## WBiBr [P-6m2]
r2SCAN+rVV10 results
near-Fermi-level density of states (DOS, window half-width ≈ 0.2 eV): 0.662 states/eV per atom

## ReWS₄ [P2₁/m], at 6 GPa
PBE+D3(BJ) results
volume per atom: 16.2 Å³/atom

## Fe3PtNi2 [P4/mmm]
PBE results
net spin moment: 1.63 μB/atom

## Pd₃Pt₂Ge₂Si₃ [P3m1], at 10 GPa
LAK results
near-Fermi-level density of states (DOS, window half-width ≈ 0.2 eV): 0.373 states/eV per atom

## AlGa₂PAs₂ [P3m1]
PBE results
compression modulus: 68 GPa

## Ni₂BaAs₂ [C2/m], ε_biax = -2% in the (001) plane
PBE results
lattice parameter a: 12.20 angstrom
unit cell dimension b: 4.086 angstrom
lattice constant c: 4.241 angstrom
calculated density: 6.714 g/cm³
average nearest-neighbour interatomic distance: 2.556 angstrom
min. Ba–1NN distance: 3.406 angstrom

## Si3Ge5 [Pmm2], -1.5% biaxial strain in the (100) plane
r2SCAN results
calculated band-gap energy: 0.49 eV

## ordered VS₁.₇₅Se₀.₂₅ [R3m]
PBE results
formation energy from the elements: -0.79 eV atom⁻¹

## rock salt ZrN
PBE results
formation energy from the elements: -1.83 eV atom⁻¹
measured: formation enthalpy = -87 kcal/mol (298 K)

## InGaAlSb3 [P3m1]
revTPSS results
volume per atom: 31.1 Å³/atom

## AlIn₂PAs₂ [Cm], at 4.5 GPa
LDA results
lattice parameter a: 13.38 angstrom
unit cell dimension b: 4.053 angstrom
lattice constant c: 5.715 angstrom
calculated density: 5.177 g/cm³
average nearest-neighbour interatomic distance: 2.397 angstrom
min. In–1NN distance: 2.481 angstrom

## Ca₃SO₆ [P2₁/m], with the lattice vectors of Pb₃SO₆
rev-vdW-DF2 results
average nearest-neighbour interatomic distance: 1.833 angstrom
average Ca-site bond length (first coordination sphere): 2.213 angstrom